DFT results

Task: estimate the HSE result for W$_{4}$PtCuAl$_{10}$ (space group No. 69).
Answer: electronic DOS in a window of about ±0.4 eV centered on the Fermi energy 0.226 states/eV per atom

Task: estimate the GGA-PBEsol result for La6NO5 (space group C2/m).
Answer: electronic DOS in a window of about ±0.4 eV centered on the Fermi energy 0.419 states/eV per atom, G$_{H}$ 68.35 GPa, modulus of elasticity (Hill average) 176.1 GPa, Poisson's ratio (Voigt–Reuss–Hill average) 0.288, polycrystalline longitudinal sound velocity 5.476 km/s and aggregate shear-wave velocity V$_{S}$ 2.987 km/s

Q: What does HSE give for LiAgCu$_{16}$ (space group No. 12)?
A: The electronic DOS in a window of about ±0.4 eV centered on the Fermi energy is 0.227 states/eV per atom and the E$_{mix}$ (ref. LiCu$_{8}$ and AgCu$_{8}$, both I4/mmm) is 0.917 meV per atom.

Task: estimate the DFT-LDA result for SrCaInN (space group No. 63).
Answer: electronic DOS in a window of about ±0.4 eV centered on the Fermi energy 0.338 states/eV per atom

Task: estimate the SOGGA result for TaMoRuCo4Rh (space group Amm2).
Answer: electronic DOS in a window of about ±0.4 eV centered on the Fermi energy 0.907 states/eV per atom and E$_{mix}$ (ref. TaMoRuCo$_{5}$ and TaMoRuRh$_{5}$, both Amm2) 0.232 meV per atom

Q: What does GGA-PBEsol give for Al replacing In in Hf$_{3}$InN$_{2}$ (space group No. 194) (1-in-6 replacement)?
A: The electronic DOS in a window of about ±0.4 eV centered on the Fermi energy is 0.438 states/eV per atom.

Q: What does BLYP give for Mg$_{3}$FeAl$_{9}$Si$_{5}$ (space group No. 157)?
A: The electronic DOS in a window of about ±0.4 eV centered on the Fermi energy is 0.235 states/eV per atom.

Task: estimate the r²SCAN result for LaY3Ag4O4 (space group I4mm).
Answer: electronic DOS in a window of about ±0.4 eV centered on the Fermi energy 0.203 states/eV per atom and E$_{mix}$ (ref. LaAgO and YAgO, both P4/nmm) 6.02 meV per atom

Q: What does r²SCAN give for Mn$_{2}$Al$_{2}$SiGe (space group No. 74)?
A: The electronic DOS in a window of about ±0.4 eV centered on the Fermi energy is 0.366 states/eV per atom, the near-E$_{F}$ spin polarization is 2.74 % and the largest local magnetic moment (spin contribution) is 2.090 μ_B.

Task: estimate the GGA-PBEsol result for La$_{2}$Cu$_{6}$P$_{3}$ (space group No. 189).
Answer: electronic DOS in a window of about ±0.4 eV centered on the Fermi energy 0.405 states/eV per atom, G$_{H}$ 59.49 GPa, modulus of elasticity (Hill average) 153.0 GPa, elastic stiffness constant C$_{11}$ 192.9 GPa, elastic stiffness constant C$_{12}$ 87.58 GPa and elastic stiffness constant C$_{13}$ 74.51 GPa

Q: What does r2SCAN+SOC give for O substituting for C (site 3 of 3) in Zr2Ta3C5 (space group R-3m) (6.67% O)?
A: The electronic DOS in a window of about ±0.4 eV centered on the Fermi energy is 0.224 states/eV per atom.

Q: What does r²SCAN give for In replacing Ir (site 3 of 3) in WIr$_{2}$Co (space group No. 38) (1-in-16 replacement)?
A: The electronic DOS in a window of about ±0.4 eV centered on the Fermi energy is 0.508 states/eV per atom, the near-E$_{F}$ spin polarization is 8.10 % and the largest local magnetic moment (spin contribution) is 1.477 μ_B.

Q: What does vdW-DF2 give for a neutral B interstitial in Mg4Zn3 (space group R-3) (28-atom cell)?
A: The electronic DOS in a window of about ±0.4 eV centered on the Fermi energy is 0.329 states/eV per atom.

Task: estimate the WC result for TiCu$_{2}$Al (space group No. 194).
Answer: electronic DOS in a window of about ±0.4 eV centered on the Fermi energy 0.466 states/eV per atom

Task: estimate the GGA-PBEsol result for Ta replacing Hf in HfNb$_{2}$Mo (space group No. 216) (1-in-8 replacement).
Answer: electronic DOS in a window of about ±0.4 eV centered on the Fermi energy 1.329 states/eV per atom

Q: What does GGA-PBEsol give for a neutral Sn-site vacancy (11-fold site) in Ca$_{2}$Au$_{3}$Sn$_{2}$ (space group No. 12) (42-atom supercell)?
A: The electronic DOS in a window of about ±0.4 eV centered on the Fermi energy is 0.362 states/eV per atom.

Q: What does HSE give for Ni$_{2}$PtAuBi$_{6}$ (space group No. 6)?
A: The electronic DOS in a window of about ±0.4 eV centered on the Fermi energy is 0.354 states/eV per atom and the E$_{mix}$ (ref. NiAuBi$_{3}$ and NiPtBi$_{3}$, both P21/m) is -2.932 meV per atom.

Q: What does optB86b-vdW give for neutral He at an interstitial site in Ti$_{2}$AgAl$_{3}$ (space group No. 166) (24-atom supercell)?
A: The electronic DOS in a window of about ±0.4 eV centered on the Fermi energy is 0.775 states/eV per atom and the near-E$_{F}$ spin polarization is -3.97 %.

Q: What does r2SCAN+SOC give for a neutral Sr-site vacancy (next to 4 As, 2 P and 8 Pd) in Sr$_{2}$Pd$_{3}$AsP$_{2}$ (space group No. 71) (32-atom supercell)?
A: The electronic DOS in a window of about ±0.4 eV centered on the Fermi energy is 0.414 states/eV per atom.

Task: estimate the GGA-PBEsol result for Fe replacing Pt (site 3 of 3) in TiVPt$_{3}$Si$_{5}$ (space group No. 156) (1-in-9 replacement).
Answer: electronic DOS in a window of about ±0.4 eV centered on the Fermi energy 0.507 states/eV per atom

Q: What does r²SCAN give for NbCoAs (space group No. 62)?
A: The electronic DOS in a window of about ±0.4 eV centered on the Fermi energy is 0.727 states/eV per atom.

Q: What does DFT-LDA give for Hf substituting for Ta in MgTaRu2 (space group Fm-3m) (25% Hf) (remark: doubtful: differences from other cells or methods may come from unequal k-meshes, smearings or other settings)?
A: The electronic DOS in a window of about ±0.4 eV centered on the Fermi energy is 0.760 states/eV per atom.

Q: What does GGA-PBEsol give for Cu replacing Fe (site 2 of 2) in Mn$_{3}$Fe$_{4}$ (space group No. 146) (1-in-20 replacement) (remark: doubtful)?
A: The electronic DOS in a window of about ±0.4 eV centered on the Fermi energy is 1.307 states/eV per atom, the near-E$_{F}$ spin polarization is 25.34 %, the total spin moment per cell is 45.13 μ_B and the largest local magnetic moment (spin contribution) is 2.138 μ_B.

Q: What does GGA-PBEsol give for a neutral Ti-site vacancy in MAX-phase Ti$_{2}$CGe (32-atom supercell)?
A: The electronic DOS in a window of about ±0.4 eV centered on the Fermi energy is 0.358 states/eV per atom.